First-principles data

compound & case & method & remark & ¹¹⁵In quadrupole coupling C_Q (eQV_zz/h) [MHz] \\
\hline
indium zinc oxide (amorphous, 2 In per 1 Zn) & In atom (bonded to 5 O; 3.71 Å from the defect) at an O vacancy holding one H (charge -1; as H on metal; the missing O was bonded to 2 In and 2 Zn; nearest metals Zn at 2.1 Å, Zn at 2.2 Å, In at 2.5 Å, In at 2.5 Å and In at 3.2 Å) & LAK on r2SCAN geometries & such values missed their lab check, which had only other elements; a learned potential made the glass; the structure isn't a minimum in HSE06; it may ionize in a larger cell; metals trap two of the electrons, and in HSE06 such forms are almost never as stable as charge +1; includes a lasting rearrangement of the glass & 149 \\